DFT results

| Crystal | Space group | Case | Method | Remark | Result |
|---|---|---|---|---|---|
| Al2PAs | P3m1 | +2.4% biaxial strain in the (0001) plane, other dimensions held | PET-OMAD-S (machine-learned potential) | - | strain energy 13.63 meV per atom; mean biaxial stress (tension positive) 4.034 GPa |
| TiPt6Pd | P4/mmm, tetragonal | under biaxial strain of -1% in the (001) plane | MACE-MPA-0 (machine-learned potential) | - | strain energy 2.335 meV per atom; mean biaxial stress (tension positive) -2.491 GPa |
| Heusler Fe2GaV | - | under biaxial strain of -0.75% in the (001) plane | r²SCAN | doubtful | strain energy 1.877 meV per atom |
| GeS2 | I-42d, tetragonal | +2.4% (110) biaxial strain, out-of-plane dimension fixed | GGA-PBEsol | - | strain energy 4.632 meV per atom; mean biaxial stress (tension positive) 1.252 GPa |
| In2Al3As3P2 | R3m | -0.5% biaxial strain in the (0001) plane | SevenNet-l3i5 (machine-learned potential) | - | strain energy 0.497 meV per atom; mean biaxial stress (tension positive) -0.644 GPa |
| h-BN | - | strained +1.5% in shear between [11-20] and [1-100] | r2SCAN+rVV10 | - | strain energy 2.251 meV per atom; shearing stress 5.444 GPa |
| Y2Sc3In2N7 | R3m, rhombohedral | under biaxial strain of -4.5% in the (0001) plane | GGA-PBEsol | - | strain energy 72.79 meV per atom; mean biaxial stress (tension positive) -22.28 GPa |
| ordered In0.25Ga0.75P0.25Sb0.75 | P3m1, trigonal | uniaxial strain ε = -2% along [1-100] | PET-OMAD-S (machine-learned potential) | - | strain energy 2.069 meV per atom; σ_uniaxial (tensile > 0) -1.187 GPa |
| chalcopyrite CdSnP2 | - | strained +4.5% in shear between [001] and [100] | MACE-MPA-0 (machine-learned potential) | - | strain energy 4.560 meV per atom; shearing stress 1.240 GPa |
| Cs2TiBr5I | I4mm, tetragonal | under biaxial strain of +0.5% in the (110) plane | GGA-PBEsol | - | strain energy 0.087 meV per atom; mean biaxial stress (tension positive) 0.079 GPa |
| KIrS2 | R3m, rhombohedral | uniaxial strain ε = +1.5% along [0001] | r²SCAN | - | strain energy 1.233 meV per atom; σ_uniaxial (tensile > 0) 1.300 GPa |
| CsCoS2 | Immm, orthorhombic | uniaxial strain ε = -3.6% along [001] | MACE-MPA-0 (machine-learned potential) | doubtful: it relaxed to a cell whose proportions differ from the given one's by over 8% | strain energy 1.378 meV per atom; σ_uniaxial (tensile > 0) -0.417 GPa |
| double perovskite LiLa2NbO6 | - | strained +1.5% in shear between [001] and [010] | BEEF-vdW | - | strain energy 0.584 meV per atom; shearing stress 0.929 GPa |
| Ag3Sb | Pmmn, orthorhombic | under biaxial strain of +0.75% in the (010) plane | PET-OMat-S (machine-learned potential) | - | strain energy 0.520 meV per atom; mean biaxial stress (tension positive) 0.586 GPa |
| ordered In0.5Ga0.5Te | P3m1, trigonal | under biaxial strain of -1.2% in the (0001) plane | PET-OMat-S+D3(BJ) (machine-learned potential) | - | strain energy 2.133 meV per atom; mean biaxial stress (tension positive) -0.899 GPa |
| ordered Si0.5Ge0.125Sn0.375 | R3m, rhombohedral | under biaxial strain of +2% in the (0001) plane | r²SCAN | doubtful | strain energy 7.784 meV per atom |